First-principles data

At the PBEsol+SOC level, Ga2Se2Te (space group I41md) (-4.5% biaxial strain in the (110) plane) shows a theoretical minimum direct energy gap of 1.287 eV.

According to WC, Ba2PdO4 (space group Cmmm) has a theoretical energy band gap of 0.00 eV.

According to GGA-PBEsol, Ba2SrSO6 (space group Fm-3m) has a Hill shear modulus of 64.39 GPa, a Hill-averaged Young's modulus of 165.1 GPa, a second-order elastic constant C11 of 237.8 GPa, a second-order elastic constant C12 of 70.12 GPa and a second-order elastic constant C44 of 53.91 GPa.

According to r²SCAN, GaAl3As3Sb (space group No. 8) has a volume of 24.3 Å³ per atom.

According to LAK, YPtAu2 (space group No. 123) has a volume of 20.3 Å³ per atom.

At the PET-OMAD-S (machine-learned potential) level, InGaSe2 (space group No. 31) (remark: without LO-TO splitting) shows a maximum zone-center phonon frequency (no LO-TO splitting) of 257 1/cm.

According to GGA-PBEsol, CaLaRh2 (space group No. 225) has a DOS near EF (about ±0.2 eV) of 0.500 states/eV per atom, a mean Fermi speed of 5.467 10⁵ m/s, a Hill shear modulus of 15.88 GPa, a Hill-averaged Young's modulus of 45.00 GPa, a second-order elastic constant C11 of 107.7 GPa and a second-order elastic constant C12 of 81.20 GPa.

According to SevenNet-l3i5 (machine-learned potential), MgFePt2 (space group No. 123) (remark: doubtful: it relaxed to a cell whose proportions differ from the given one's by over 8%) has a formation enthalpy of -0.42 eV atom⁻¹.